TASK predicts that substitutional indium (In_Al) near the interface in an amorphous Al₂O₃-on-In₃GaZn₂O₈ stack, both layers amorphous (interface 1, depth 5.3 Å into a-Al₂O₃, 5 oxygen neighbors) (remark: one site in one model; shallow levels aren't counted) has a stable defect charge from VBM to CBM of amorphous In₃GaZn₂O₈ of 0.00 e.